Computed values

We ran r2SCAN on Li2AuCu3 (space group No. 123) and found that its density is 8.393 g/cm³, its mean distance to the nearest neighbour is 2.569 Å, its lattice constant a is 3.147 Å, its lattice constant c is 8.023 Å and its mean distance from the Li site to its 14 nearest neighbours is 2.750 Å. We ran LDA on Au2Ag3In (space group No. 187) and found that its volume is 17 Å³/atom. We ran r2SCAN on Ca2PdNiZn (space group No. 44) (under an applied pressure of 10 GPa) (remark: without LO-TO splitting) and found that its highest zone-center phonon frequency is 261 cm-1. When AlGeS2 (space group R-3m) is calculated with optB88-vdW (remark: doubtful: it includes the strain energy of another functional's geometry), the formation energy is -0.8 eV/atom. When CuInSiTe4 (space group No. 82) is calculated with MS0, the hole mass (harmonic mean over directions) is 0.262 m_e. We ran HISS on K2GeSeTe (space group No. 11) and found that its hole mass (harmonic mean over directions) is 0.458 m_e. We ran r2SCAN+D3(BJ) on zirconium disulfide (ZrS2) (space group No. 186) (under biaxial strain of -3% in the (0001) plane) and found that its energy relative to the unstrained cell is 23.13 meV/atom and its mean in-plane stress, positive in tension is -5.560 GPa. When CsAgBr2 (space group No. 129) is calculated with HSE06, the computed smallest direct gap is 3.558 eV.